DFT results

1. a free-standing (001) film of 6 cation layers cut from monoclinic (P21/c) ZrO2, 2×1 cell, bare, doped with 1 Si for Zr per 54 Å² cell, dopants in the second cation layer: LDA on r²SCAN+rVV10 geometries (remark: not checked against measurements) silicon doping energy ΔE for film + SiO2 (α-cristobalite) → doped film + ZrO2 (monoclinic) 0.795 eV per Si, doping-induced change in the vacuum level difference (dopant-side surface minus opposite surface) -0.24 eV
2. freestanding HfO2 membrane with (100) faces and 6 cation layers, derived from the polar oIII polymorph (Pca2_1), polarization along c, 1×2 supercell, unpassivated, 1 Si on Hf sites per 51 Å², in the central layers: one-shot HSE06 on r²SCAN+rVV10 orbitals and geometries (remark: not checked against measurements; includes the doped film's leaving its phase) silicon doping energy ΔE for film + SiO2 (α-cristobalite) → doped film + HfO2 (monoclinic) 0.173 eV per Si
3. a free-standing (001) film of 6 cation layers cut from monoclinic (P21/c) Hf0.5Zr0.5O2, Hf and Zr in alternate planes, 2×1 cell, bare, doped with 1 Si for Hf per 53 Å² cell, dopants in the middle layers: r²SCAN+rVV10 (remark: not checked against measurements) silicon doping energy ΔE for film + SiO2 (α-cristobalite) → doped film + HfO2 (monoclinic) 1.073 eV per Si